Calculations on substitutional Ca on the La site in rhombohedral LaAlO3 (space group No. 167) (minimum-energy configuration at every charge state) with HSE (remark: not checked against measurements) yield a (+/0) thermodynamic transition level above the valence band edge of 0.13 eV. Calculations on Co on Ti's site in anatase TiO2 (space group I41/amd) (net spin 2 μB at charge +1 and 1 μB at charge 0) with HSE (remark: the same atoms are lower as another defect; the host itself traps this carrier about as well) yield a (+/0) thermodynamic transition level above the valence band edge of 0.86 eV and a (+/0) thermodynamic transition level below the conduction band edge of 2.81 eV. With DD-r²SCAN, we obtain for Ge on Zn's site in zinc-blende ZnS (space group F-43m) (net spin 1 μB at charge +1 and 0 μB at charge 0) a (+/0) thermodynamic transition level above the valence band edge of 1.95 eV and a (+/0) thermodynamic transition level below the conduction band edge of 1.99 eV. With HISS, we obtain for substitutional S on the O site adjacent to an O vacancy in monoclinic Ga2O3 (O sites with 3 Ga ligands, mean bond length 1.91 Å, and 3 Ga ligands, mean bond length 1.87 Å, net spin moment 1 μB when the charge is +1 and 0 μB when it is 0, metastable geometry at charge +1) (remark: one charge is never the lowest (negative U); this method missed its lab check) a (+/0) thermodynamic transition level above the valence band edge of 2.67 eV and a (+/0) thermodynamic transition level below the conduction band edge of 2.72 eV.